Computed values

| formula | symmetry | case | method | ionization energy [eV] |
|---|---|---|---|---|
| HSi(0001) slab | P-3m1, No. 164 | outermost layer H, subsurface Si, from the bulk band edges | r2SCAN+rVV10 | 5.30 |
| Ba<sub>3</sub>P<sub>3</sub>Sn(001) slab | P2<sub>1</sub>/c, No. 14 | outermost layer Ba, subsurface Ba and Sn, from the bulk band edges | HSE06 hybrid DFT | 2.84 |
| BaF<sub>6</sub>Mg<sub>2</sub>(100) slab | P4/mmm, No. 123 | outermost layer BaF<sub>2</sub>, subsurface Mg<sub>2</sub>F<sub>4</sub>, from the bulk band edges | HSE06 hybrid DFT | 8.40 |
| Sc6MoO12 | R-3 | (10-11) surface, ending in 2 O over Sc, from the bulk band edges | HSE06 hybrid DFT | 7.91 |
| P<sub>2</sub>Sr(11-1) slab | P2<sub>1</sub>/c, No. 14 | outermost layer P, subsurface P, Sr and P, from the bulk band edges | r2SCAN meta-GGA | 3.81 |
| beta-BaMo<sub>2</sub>O<sub>9</sub>Te(001) slab | - | outermost layer Ba, subsurface O, from the bulk band edges | r2SCAN meta-GGA | 5.84 |
| Ba<sub>3</sub>IrO<sub>6</sub>Sr(11-20) slab | R-3c, No. 167 | outermost layer 2 Ba, subsurface 2 O, from the bulk band edges | HSE06 hybrid DFT | 2.74 |
| Cu<sub>2</sub>GeS<sub>2</sub>Te(110) slab | Imm2, No. 44 | outermost layer half a layer of Te, subsurface Cu, from the bulk band edges | HSE06 hybrid DFT | 5.68 |
| FeI<sub>3</sub>O<sub>9</sub>(10-10) slab | P6<sub>3</sub>, No. 173 | outermost layer O, subsurface O, I and O, from the bulk band edges | HSE06 hybrid DFT | 9.21 |
| AsHgS<sub>3</sub>Tl(001) slab | Cmce, No. 64 | outermost layer Tl, subsurface AsS<sub>2</sub>, from the bulk band edges | HSE06 hybrid DFT | 4.99 |
| Gd3CI3 | P21/m | (10-1) surface, ending in 2 I over Gd, from the bulk band edges | r2SCAN+rVV10 | 3.63 |
| Al<sub>3</sub>InN<sub>4</sub>(010) slab | Cm, No. 8 | outermost layer Al3InN4, subsurface Al3InN4, from the bulk band edges | r2SCAN meta-GGA | 5.55 |
| Cu4TiTe4 | I-42m | (101) surface, ending in half a plane of Cu over Te, from the bulk band edges | r2SCAN meta-GGA | 4.77 |
| Ruddlesden–Popper La<sub>2</sub>Li<sub>2</sub>O<sub>10</sub>Ti<sub>3</sub>(101) slab | - | outermost layer Li, subsurface O, from the bulk band edges | r2SCAN meta-GGA | 6.32 |
| 4H-AlN(11-20) slab | - | outermost layer AlN, subsurface AlN, from the bulk band edges | HSE06 hybrid DFT | 6.80 |
| O<sub>10</sub>UV<sub>3</sub>(100) slab | P-1, No. 2 | outermost layer 2 O, subsurface O, from the bulk band edges | HSE06 hybrid DFT | 7.29 |